Computed values

Compound	Space group	Theory	Result
ordered MgZr₀.₅Ti₁.₅O₅	Cm	hybrid DFT (HSE06)	highest Gamma-point phonon wavenumber of the calculated cell 790.4 cm-1; excess enthalpy over a mechanical mixture of Cmcm MgTi₂O₅ and Cmcm MgZr₂O₅ 16.67 meV atom⁻¹
RbCuO	Cmcm	DFT (r2SCAN)	highest Gamma-point phonon wavenumber of the calculated cell 627.3 cm-1